Simulation summary

When CH4AgClN2S (space group Pbca, no. 61) is calculated with r2SCAN+rVV10, the effective hole mass along the crystallographic c axis is 1.4 m_0, the a-axis hole effective mass is 2.2 m_0 and the m*h,b is 30 m_0.
When krautite (MnHAsO4·H2O) is calculated with r2SCAN+U+rVV10, the a-axis hole effective mass is 0.98 m_0.
We ran r2SCAN+rVV10 on Br9C2Pr5 (space group P21/c, no. 14) and found that its valence-band hole effective mass at an angle of 4° to c is 4.2 m_0, its m*h,b is 12 m_0 and its hole effective mass at 4° from the a* axis is 42 m_0.
We ran r2SCAN+rVV10 on RbKLiAs (space group R3m) and found that its basal-plane hole effective mass is 1.2 m_0.
We ran r2SCAN+U on chromic sulphate (Cr2(SO4)3) (space group P21/c, no. 14) and found that its hole effective mass at 17 degrees from the crystallographic a direction is 22 m_0, its m*h,b is 37 m_0 and its valence-band hole effective mass at an angle of 17° to the reciprocal axis c* is 38 m_0.
When hexagonal lithium aluminum hydroxide chloride is calculated with r2SCAN+rVV10, the basal-plane hole effective mass is 16 m_0 and the effective hole mass along the crystallographic c axis is 2.6 m_0.
We ran r2SCAN+rVV10 on C6H16ClN (space group P31c, no. 159) and found that its effective hole mass along the crystallographic c axis is 0.75 m_0.
We ran r2SCAN meta-GGA on Cl6GeMgNa2 (space group R3, no. 146) and found that its basal-plane hole effective mass is 11 m_0 and its effective hole mass along the crystallographic c axis is 3.5 m_0.
We ran r2SCAN+U on BaMnO24Sr7Ti7 (space group R3m, no. 160) and found that its basal-plane hole effective mass is 1.9 m_0 and its effective hole mass along the crystallographic c axis is 1.9 m_0.
We ran r2SCAN meta-GGA on Ga2O8Sr3Zr (space group P-3m1, no. 164) and found that its basal-plane hole effective mass is 5.0 m_0 and its effective hole mass along the crystallographic c axis is 18 m_0.
When LiCrCl4 (space group Imma) is calculated with r2SCAN+U, the a-axis hole effective mass is 0.83 m_0.
We ran r2SCAN+rVV10 on scandium(III) iodate (Sc(IO3)3) (space group R-3, no. 148) and found that its basal-plane hole effective mass is 8.1 m_0 and its effective hole mass along the crystallographic c axis is 6.3 m_0.
We ran r2SCAN meta-GGA on gadolinium scandium oxide (GdScO3) (space group P63/mmc, no. 194) and found that its basal-plane hole effective mass is 3.3 m_0 and its effective hole mass along the crystallographic c axis is 1.2 m_0.
When Br7Cs4U (space group C2/m, no. 12) is calculated with r2SCAN+U, the m*h,b is 11 m_0.
We ran r2SCAN meta-GGA on K2PdS2 (space group Immm, no. 71) and found that its a-axis hole effective mass is 0.73 m_0, its m*h,b is 3.9 m_0 and its effective hole mass along the crystallographic c axis is 25 m_0.
When C8H6O4S2W (space group P-1) is calculated with r2SCAN+rVV10, the m*h,b is 2.4 m_0 and the hole effective mass at 13° from the a* axis is 6.2 m_0.